DFT results

Crystal; Symmetry; Functional; Computed minimum direct energy gap [eV]; measured
trigonal GaInP₂; P3m1; HSE06+D3(BJ); 1.505; Ga0.5In0.5P (alloy, F-43m): band gap = 1.85 eV (direct)